Compound & Symmetry & System & Functional & Remark & Result \\
\hline
BiAgBaTe$_{3}$ & P2$_{1}$/m & - & r²SCAN & doubtful & hole conductivity effective mass (directional harmonic mean) 0.679 m0 \\
Mg2Sc2Pd & I4/mmm & (110) surface, 6.9 Å film & r²SCAN & - & avg. NN distance r$_{NN}$ 2.859 angstrom; slab thickness between the outermost nuclei 4.636 angstrom; shortest interatomic distance 2.659 angstrom \\
ZnAg$_{2}$La$_{3}$(110) surface & P4/mmm & 7.9 Å thick film & r2SCAN+SOC & - & electron work function 3.01 eV \\
Zn$_{5}$Mn$_{2}$ & C2/c & - & r²SCAN & not the ground state & a 11.98 angstrom; b 4.703 angstrom; lattice parameter c 7.072 angstrom; mass density 7.300 g cm⁻³; avg. NN distance r$_{NN}$ 2.676 angstrom; β angle of the conventional unit cell 94.06 degrees \\